Simulation summary

At the r2SCAN+rVV10 level, an AlCa2GeAs(010) slab in P2_1/m, no. 11 (16.9 Å film) shows an IP of 3.82 eV.